Within transition-state theory on optB88-vdW//r2SCAN+rVV10, tetrakis(dimethylamido)hafnium adsorbed on a full inhibitor layer of (dimethylamino)trimethylsilane (bound by SiMe3(NMe2) → SiC3H9* + C2H6N*; 0.8 per nm²) on pristine amorphous HfO2 (simulation cell cross-section 1.19 nm²) (remark: not checked against measurements; one patch of a glass that a learned potential made; with estimated vibrations) is found to have a Arrhenius activation energy of molecular desorption (250 °C) of 1.83 eV, a log10 of the rate constant of molecular desorption in s⁻¹ (150 °C) of 3.9, a log10 of the rate constant of molecular desorption in s⁻¹ (250 °C) of 8.1 and a log10 of the rate constant of molecular desorption in s⁻¹ (350 °C) of 10.9. Within r2SCAN+rVV10, the reaction O-H* + LaCp3 → O-La(C5H5)2* + CpH (LaCp3 = tris(cyclopentadienyl)lanthanum) at a full inhibitor layer of (dimethylamino)trimethylsilane (bound by SiMe3(NMe2) + H* → SiC3H9* + C2H7N; 2.8 per nm²), less one molecule per cell, on non-crystalline SiO2 with 4.1 surface OH groups per square nanometer (simulation cell cross-section 1.45 nm²) (remark: one patch of a glass that a learned potential made; the slab has a lower form) is found to have a reacting H-C distance at the transition state of 1.35 Å, a reacting La-O distance at the transition state of 2.58 Å, a reacting O-H distance at the transition state of 1.27 Å, a reacting La-C distance at the transition state (shortest of 5) of 2.88 Å and a reacting La-C distance at the transition state (longest of 5) of 3.50 Å. (cyclopentadienyl)trimethoxohafnium adsorbed on bare C54-TiSi2(001) slab (surface cell area 1.57 nm², p = 10 Pa) was studied in transition-state theory on optB88-vdW//r2SCAN+rVV10 (remark: not checked against measurements; the slab has a lower form), where its log10 of the equilibrium fractional coverage by the intact molecule, ignoring reactions (250 °C) equals 0.0. Within transition-state theory on r2SCAN+rVV10, the reaction [C2H5O]* + HfCl4 → Cl* + [C2H5O]HfCl3 at a full inhibitor layer of ethanol (bound by EtOH + OH* → C2H5O* + H2O; 3.4 per nm²), less one molecule per cell, on amorphous MoO3, OH coverage 4.1 nm⁻² (native MoOx model) (surface cell area 1.46 nm², p = 10 Pa) (remark: not checked against measurements; in the adsorbed product the ligand only bridges to the surface; one patch of a glass that a learned potential made; other bonds change too; with estimated vibrations) is found to have a Arrhenius activation energy of desorption of the gaseous product (250 °C) of 1.88 eV, a log10 of the prefactor of desorption of the gaseous product in s⁻¹ (250 °C) of 19.6 and a log10 of the rate constant of desorption of the gaseous product in s⁻¹ (250 °C) of 1.5. Within transition-state theory on rev-vdW-DF2//r2SCAN+rVV10, the reaction Mo(cht)(CO)3 → Mo(cht)(CO)2* + CO* (Mo(cht)(CO)3 = tricarbonyl(cycloheptatriene)molybdenum) at a full inhibitor layer of butanethiol (bound by BuSH → C4H9S* + ½ H2; 6.1 per nm²) on W(110) (clean surface) (surface cell area 1.48 nm², p = 10 Pa) (remark: not checked against measurements; from a constrained structure, not a true saddle; its electronic state is in doubt; the final products' energy is unknown; the inhibitors move aside, over an unknown barrier; with estimated vibrations) is found to have a log10 of the net rate per site in s⁻¹, ignoring competing reactions (150 °C) of -97.6, a log10 of the net rate per site in s⁻¹, ignoring competing reactions (250 °C) of -79.8 and a log10 of the net rate per site in s⁻¹, ignoring competing reactions (350 °C) of -67.6. Within rev-vdW-DF2//r2SCAN+rVV10, the reaction RuO4 → RuO3* + O* at a full inhibitor layer of 1-hexyne (bound by BuCCH → C6H9* + ½ H2; 5.6 per nm²), less one molecule per cell, on bare TiN(100) surface (simulation cell cross-section 1.78 nm²) (remark: not checked against measurements; a surface atom is drawn up, over an unknown barrier; its electronic state is in doubt; other bonds change too; the inhibitors move aside, over an unknown barrier) is found to have a reaction energy (from the separated reactants to the adsorbed products) of -5.29 eV. Within optB88-vdW//r2SCAN+rVV10, the reaction Si(NCO)4 → SiC4N4O4* (in which the surface's Si-N bond parts) on amorphous Si3N4 surface with 4.3 NH2 nm⁻² and 4.3 NH nm⁻² (simulation cell cross-section 1.16 nm²) (remark: r2SCAN+rVV10 missed its lab check on barriers; its edge-sharing tetrahedra may be unusually reactive; one patch of a glass that a learned potential made; the adsorbed and transition states count from slightly different forms of the surface; the reference surface relaxed to a lower form; the slab has a lower form; the surface rearranged as it relaxed) is found to have an activation barrier (from the adsorbed state) of 0.77 eV. Within transition-state theory on r2SCAN+rVV10, the reaction [CH3O3S]* + Ru(tmm)(CO)3 → [CH3O3S]Ru(tmm)(CO)2* + CO (Ru(tmm)(CO)3 = tricarbonyl(trimethylenemethane)ruthenium) at a full inhibitor layer of methanesulfonic acid (bound by MeSO3H → CH3SO3* + ½ H2; 5.4 per nm²) on Cu(111) (clean surface) (surface cell area 1.48 nm², p = 10 Pa) (remark: not checked against measurements; an unconfirmed saddle; the reference layer relaxed to a lower form; with estimated vibrations) is found to have a log10 of the prefactor of the reaction from the adsorbed state in s⁻¹ (250 °C) of 12.6, a log10 of the rate constant of the reaction from the adsorbed state in s⁻¹ (250 °C) of -5.8 and a log10 of the reaction probability per collision (250 °C) of -19.6. Within transition-state theory on r2SCAN+rVV10, MoCl5 adsorbed on a full inhibitor layer of butylphosphonic acid (bound by BuPO3H2 → PC4H10O3* + ½ H2; 5.2 per nm²), less one molecule per cell, on uncovered cubic TaN(100) in a distorted form (simulation cell cross-section 1.54 nm²) (remark: not checked against measurements; each molecule is taken to wait as the bound ion; the adsorbed precursor is ionized, so this holds only at about one per cell; the ideal slab's distortion is peculiar to this cell; the reference layer relaxed to a lower form; with estimated vibrations) is found to have a Arrhenius activation energy of molecular desorption (400 °C) of 2.30 eV, a log10 of the prefactor of molecular desorption in s⁻¹ (400 °C) of 16.8, a log10 of the rate constant of molecular desorption in s⁻¹ (250 °C) of -5.3, a log10 of the rate constant of molecular desorption in s⁻¹ (400 °C) of -0.4 and a log10 of the rate constant of molecular desorption in s⁻¹ (550 °C) of 2.7. Within transition-state theory on ωB97M-V//r2SCAN+rVV10, tetrakis(dimethylamido)hafnium adsorbed on a full inhibitor layer of butanethiol (bound by BuSH + NH2* → C4H9S* + NH3; 3.4 per nm²) on Si(100)-(2×1), with one NH2 and one H on each dimer, and every NH2 on the same side of the row (1.18 nm² cell, gas at 10 Pa) (remark: not checked against measurements; with estimated vibrations) is found to have a log10 of the equilibrium fractional coverage by the intact molecule, ignoring reactions (250 °C) of -8.9. Within r2SCAN+rVV10, the reaction Ru(acac)2(CO)2 → Ru(acac)2(CO)* + CO (Ru(acac)2(CO)2 = bis(acetylacetonato)dicarbonylruthenium) on hydroxylated m-ZrO2(-111) surface (4.5 bridging OH/nm²) (simulation cell cross-section 1.33 nm²) (remark: not checked against measurements) is found to have a reaction energy (from the separated reactants to the adsorbed products) of -0.74 eV, a reaction energy (from the separated reactants to the separated products) of -0.14 eV, a reaction energy (from the separated reactants to the separated products, with the surface annealed) of -0.37 eV and a desorption energy of the gaseous product of 0.60 eV. Within r2SCAN+rVV10, MoO2Cl2 adsorbed on a full inhibitor layer of butanethiol (bound by BuSH → C4H9S* + H*; 4.4 per nm²) on bare Pnma-NiSi(010) (b < a, c) (simulation cell cross-section 1.13 nm²) (remark: the slab has a lower form) is found to have a shortest distance from the molecule's O to an inhibitor's H of 2.35 Å and a net Bader charge of the adsorbed molecule of -0.39 e. The reaction O-H* + MoO2(acac)2 → O-MoO2(acac)* + Hacac (MoO2(acac)2 = bis(acetylacetonato)dioxomolybdenum) at a full inhibitor layer of bis(dimethylamino)dimethylsilane (bound by SiMe2(NMe2)2 + H* → SiC4H12N* + C2H7N; 1.8 per nm²) on amorphous Al2O3 with 7.2 OH per nm² (1.11 nm² cell) was studied in rev-vdW-DF2//r2SCAN+rVV10 (remark: not checked against measurements; one patch of a glass that a learned potential made; the slab has a lower form), where its reaction energy (from the separated reactants to the adsorbed products) equals -1.04 eV and its reaction energy (from the separated reactants to the separated products) equals -0.44 eV. Within r2SCAN+rVV10, the reaction Hf(MeCp)2Me(OMe) → C14H19HfO* + H* (by C-H scission; Hf(MeCp)2Me(OMe) = methoxo(methyl)bis(methylcyclopentadienyl)hafnium) on Ru(0001) with 1 ML of H in fcc hollow sites (simulation cell cross-section 1.01 nm²) is found to have a Bader charge of the reacting C atom at the transition state of 0.61 e and a Bader charge of the reacting H atom at the transition state of -0.06 e. The reaction Mo(NMe2)3* + H2 → MoH(NMe2)2* + HNMe2 on disordered RuO2 layer on Ru(0001), with 3.8 OH per nm² (a model of ruthenium's native oxide), carrying the product of O-H* + Mo(NMe2)4 → O-Mo(NMe2)3* + HNMe2 (1.57 nm² cell, gas at 10 Pa) was studied in transition-state theory on rev-vdW-DF2//r2SCAN+rVV10 (remark: not checked against measurements; its electronic state is in doubt; one patch of a glass that a learned potential made; the precursor's own reaction is doubtful), where its log10 of the net rate per site in s⁻¹, ignoring competing reactions (150 °C) equals -21.0, its log10 of the net rate per site in s⁻¹, ignoring competing reactions (250 °C) equals -16.4, its log10 of the net rate per site in s⁻¹, ignoring competing reactions (350 °C) equals -13.4 and its log10 of the net rate per site in s⁻¹, ignoring competing reactions (450 °C) equals -11.1. Within transition-state theory on optB88-vdW//r2SCAN+rVV10 (no better than guessing on published processes), the initial uptake of tetrakis(dimethylamido)molybdenum with no inhibitor on disordered RuO2 layer on Ru(0001) with 3.8 OH per nm² (a model of ruthenium's native oxide) versus amorphous SiO2 with 4.1 OH per nm² (precursor partial pressure 10 Pa) (remark: r2SCAN+rVV10 missed its lab check on sticking probabilities; first steps on ideal surfaces, not a film's selectivity; one patch of a glass that a learned potential made; the slab has a lower form; this approach missed its lab check on selectivity; uptake on SiO2 may be too high; uptake on oxidised Ru may be too high) is found to have a log10 of the uptake rate on oxidised Ru over that on SiO2 (150 °C) of 0.0, a log10 of the uptake rate on oxidised Ru over that on SiO2 (250 °C) of 0.0 and a log10 of the uptake rate on oxidised Ru over that on SiO2 (350 °C) of 0.0.